DFT results

r2SCAN+rVV10 predicts that the point defect v_H^{0} (site 1 of 2) in K4H3Cl in No. 65 (48-atom host supercell) has a total spin magnetic moment of the cell of 1 μB and a highest spin moment of any atom of 0.024 μB.
rVV10 predicts that Al substituting for Ti in TiSnS4 in P-3m1 (12.5% Al) (remark: doubtful: the moment doesn't fit the electron count, so bands are partly filled on this k-mesh) has a total spin magnetic moment of the cell of 0.556 μB and a highest spin moment of any atom of 0.048 μB.
RS-DDH predicts that the point defect Sc_Ba (12-fold site) in Ba2Nb2O7 in No. 4 (substituted fraction x = 1/8) (remark: doubtful) has a total spin magnetic moment of the cell of 0.000 μB and a highest spin moment of any atom of 0.000 μB.
r2SCAN+rVV10 predicts that the point defect v_Mn^{0} in double perovskite Sc2MnNiO6 (40-atom host supercell) (remark: not the ground state) has a total spin magnetic moment of the cell of 13 μB and a highest spin moment of any atom of 2.753 μB.
HSE06+SOC predicts that the point defect Nb_i^{0} in NbSeBr3 in No. 13 (40-atom host supercell) has a total spin magnetic moment of the cell of 0.995 μB, a highest spin moment of any atom of 1.190 μB and a maximum absolute m_orb over all atomic sites of 0.050 μB.
HSE gives the point defect Ta_Ti in TiMoSTe3 in No. 156 (substituted fraction x = 1/4) (remark: doubtful) a total spin magnetic moment of the cell of 0.500 μB and a highest spin moment of any atom of 0.108 μB.
r2SCAN+rVV10 gives the point defect H_i^{0} in NiRhF6 in No. 149 (24-atom host supercell) a total spin magnetic moment of the cell of 8 μB and a highest spin moment of any atom of 1.805 μB.
GGA-PBEsol gives a neutral Ga vacancy (next to 2 As and 2 Sb) in Ga6PAs2Sb3 in Cm (36-atom cell) (remark: doubtful) a total spin magnetic moment of the cell of 0.151 μB and a highest spin moment of any atom of 0.017 μB.